Simulation summary

With r²SCANh, we obtain for Ag24PdS7Br8 [P-1] a formation energy of -0.20 eV per atom.
Calculations on As3 Cd2 Sb1 Si2 [P222_1, No. 17] with r²SCAN+rVV10 yield a bulk modulus of 65 GPa.
With r²SCAN, we obtain for Al6 B28 Mo7 [P6/m, No. 175] a formation energy of -0.19 eV per atom.
Calculations on Ca1 Co1 La2 [Pnma, No. 62] with r²SCAN (remark: the magnetic order is undecided) yield a magnetic moment per atom of 0.11 μB/atom.
Calculations on the (11-20) surface of Cs3Bi5O9 [P31m] with r²SCAN+rVV10 yield a specific surface energy of 0.26 J m-2.
Calculations on TaMoO4 [P-421m] with HSE yield a formation energy of -2.43 eV per atom.
Calculations on a (111) slab of Al1 Os2 W1 [Fm-3m, No. 225] with r²SCAN+rVV10 yield an E_vac − E_F of 4.95 eV.
With r²SCAN, we obtain for C2 Ti1 W1 [P6_3/mmc, No. 194] a computed VBM–CBM gap of 0.00 eV.
With r²SCAN+rVV10, we obtain for a (010) slab of As1 O5 Sb1 [P2_12_12_1, No. 19] (atoms: as cut) an ionisation potential from a semi-local functional of 8.55 eV and a semilocal EA of 5.65 eV.
Calculations on Cs1 La2 Te4 Y1 [R-3m, No. 166] with r²SCAN+rVV10 yield a formation energy of -1.72 eV per atom.
With r²SCAN+rVV10, we obtain for Ge1 Pt5 [P-3m1, No. 164] a magnetic moment per atom of 0.00 μB/atom.
With r²SCAN, we obtain for In2 O3 Ti1 [Pnma, No. 62] a mean atomic volume of 17.8 Å3/atom.
With r²SCAN, we obtain for CdZnGe2P4 [I-4] a high-frequency dielectric constant ε_∞ (r2SCAN) of 10.79.
With r²SCAN+rVV10, we obtain for C1 S2 Ta2 [P6_3mc, No. 186] a density of 9.10 g/cc, an energy relative to competing phases of 14 meV atom⁻¹, an atomization energy per atom of 7.19 eV per atom and a Fermi-level density of states of 0.27 per eV per atom.
Calculations on Na2W4O13 [P-1] with HSE yield a computed min. direct gap of 3.89 eV.
With HSE, we obtain for Ag2 Ni1 O4 Zn1 [C2/c, No. 15] a computed min. direct gap of 1.75 eV.